First-principles data

Compound	System	Functional	Remark	Result
bare TiN(100)	reaction Ru(tmm)(CO)3 → Ru(tmm)(CO)2* + CO* (Ru(tmm)(CO)3 = tricarbonyl(trimethylenemethane)ruthenium) at a full inhibitor layer of 1,3-diisopropylimidazol-2-ylidene (bound by IiPr → C9H15N2* + ½ H2; 1.7 per nm²), 1.78 nm² cell	optB88-vdW//r²SCAN+rVV10	not checked against measurements; from a constrained structure, not a true saddle; its electronic state is in doubt	activation barrier (from the adsorbed state) 1.04 eV
bare (001) face of TiSi2 in the C54 structure (Strukturbericht notation)	reaction C4H7O* + H2O → butanal + OH* at a full inhibitor layer of butanal (bound by butanal → C4H7O* + H*; 3.8 per nm²), lateral cell area: 1.57 nm²	optB88-vdW//r²SCAN+rVV10	r2SCAN+rVV10 missed its lab check on layers' densities and losses; the saddle covers only part of the step; the slab has a lower form	activation barrier (from the adsorbed state) 0.14 eV; transition-state energy (relative to the separated reactants) -0.38 eV
amorphous WO3 with 4.1 OH per nm² (a model of tungsten's native oxide), carrying the product of O-H* + RuCpEt(CO)2 → O-Ru(C5H5)(CO)2* + C2H6	reaction Ru(C5H5)(CO)2* + H2 → RuH(CO)2* + CpH, lateral cell area: 1.46 nm²	ωB97M-V//r²SCAN+rVV10	not checked against measurements; a lower path may exist; one patch of a glass that a learned potential made; the precursor's own reaction is doubtful	activation barrier (from the adsorbed state) 1.72 eV; transition-state energy (relative to the separated reactants) 1.61 eV
bare W(110)	reaction MoCl5 → MoCl5* (between the inhibitors) at a full inhibitor layer of 1-octanethiol (bound by OctSH → C8H17S* + ½ H2; 6.1 per nm²), less one molecule per cell,, 1.48 nm² cell	rev-vdW-DF2//r²SCAN+rVV10	not checked against measurements; the adsorbed precursor is ionized, so this holds only at about one per cell; the inhibitors move aside, over an unknown barrier; the top may be a constrained point on the way into the layer	activation barrier (from the adsorbed state) 0.80 eV
Si0.5Ge0.5(100)-(2×1) with the dangling bond of each dimer atom saturated by one H	reaction MoO2Cl2 → MoO2Cl* + Cl* (opening one of the surface's Si-Ge bonds), lateral cell area: 1.22 nm²	HSE06-D3(BJ)//r²SCAN+rVV10	r2SCAN+rVV10 missed its lab check on barriers; one random arrangement of the alloy	activation barrier (from the adsorbed state) 1.60 eV; transition-state energy (relative to the separated reactants) 0.93 eV
GaN(0001) with 3/4 ML OH and 1/4 ML H2O on the top-layer Ga atoms	reaction Mo(CO)6 → Mo(CO)5* + CO, lateral cell area: 1.05 nm²	r²SCAN+rVV10	this method missed its lab check on barriers; the polar slab has an unscreened field; the slab has a lower form	activation barrier (from the adsorbed state) 1.36 eV; transition-state energy (relative to the separated reactants) 0.92 eV
methylated amorphous SiO2 (a model of SiOCH), with 2.8 Si-CH3 and 1.4 OH per nm², carrying the product of Mo(CO)6 → Mo(CO)5* + CO	reaction Mo(CO)5* + H2 → Mo(CO)5(H2) (which leaves the surface), lateral cell area: 1.45 nm²	ωB97M-V//r²SCAN+rVV10	not checked against measurements; one patch of a glass that a learned potential made; the slab may have a lower form	activation barrier (from the adsorbed state) 0.48 eV; transition-state energy (relative to the separated reactants) 0.37 eV; reaction energy (from the separated reactants to the adsorbed products) -0.11 eV; reaction energy (from the separated reactants to the separated products) 0.40 eV; desorption energy of the gaseous product 0.50 eV
amorphous Al2O3 with 7.2 F per nm²	reaction Hf(OtBu)4 → Hf(OtBu)3* + OtBu* (Hf(OtBu)4 = tetrakis(tert-butoxo)hafnium), 2.22 nm² cell	r²SCAN+rVV10	this method missed its lab check on barriers; a higher saddle may lie on the way; an unconfirmed saddle; includes a rearrangement of the surface; one patch of a glass that a learned potential made; the slab has a lower form	activation barrier (from the adsorbed state) 0.25 eV